formula; symmetry; method; remark; result; experimental value
TlAc2OsO8; P-1; DFT (r2SCAN); -; "m*_DOS (electrons) 2.4 m₀; Nc at 300 K 9.5e+19 per cm³; energy separation to the next conduction band of the same spin 0.18 eV; mh* 7.0 m₀; density of states effective mass of holes 7.0 m₀; valence-band effective DOS at 300 K 4.6e+20 per cm³"; -
thallium lanthanum actinium sulfide (Tl2LaAcS4); P2/m; r²SCAN+rVV10; -; "effective mass of electrons at an angle of 6° to the crystallographic a axis 1.3 m₀; electron mass parallel to the b-axis 1.7 m₀; electron effective mass at 6° from the normal to the ab plane 1.8 m₀"; -
holmium copper tin sulfide (Ho3CuSnS7); P63; DFT (r2SCAN); 4f levels left out; "ΔE_hull 21 meV per atom; ρ 5.92 g/cm³; ΔHf (incl. SOC) -1.652 eV/atom"; density 6.01 g/cm³ (hexagonal, calculated from X-ray cell)
Sr2MnN3; P-1; DFT (r2SCAN); -; "K/G 1.90; P-wave velocity VP 5.74 km/s; transverse sound velocity 3.19 km/s; average sound velocity 3.55 km/s; Debye temperature (ΘD) 425 K; amorphous limit of the lattice thermal conductivity 1.1 W/mK"; -
intermetallic Sr2PdGa7; P-4m2; DFT (r2SCAN); -; "modulus of elasticity in shear 22.8 GPa; Young modulus 61.1 GPa; Poisson ratio (ν) 0.34; ρ 6.23 g/cm³; bulk modulus (K) 62.8 GPa; Ranganathan–Ostoja-Starzewski anisotropy index 0.54"; -
Ba2O5Te2; Pm; DFT (r2SCAN); -; "average volume of barium atoms by Bader partitioning 25.4 Å^3; average volume of tellurium atoms by Bader partitioning 25.8 Å^3; average volume of oxygen atoms by Bader partitioning 16.8 Å^3"; -
ZrIrGe2; Immm; DFT (r2SCAN); -; "unscreened plasma frequency 2.91 eV; root-mean-square Fermi velocity 4.25 ×10⁵ m/s; ρλ 26.3 ×10⁻¹⁶ Ω m²; ħω_p,min 2.52 eV; ħω_p (max) 3.26 eV; ρλ along the most favorable axis 21.8 ×10⁻¹⁶ Ω m²"; -
intermetallic Sc5Zn4In; P4/mmm; DFT (r2SCAN); -; "Sc 3d partial density of states at the Fermi level per eV per Sc atom 0.99; Zn 3d partial density of states at the Fermi level per eV per Zn atom 0.018; In 5s partial density of states at the Fermi level per eV per In atom 0.011; In 5p partial density of states at the Fermi level per eV per In atom 0.18"; -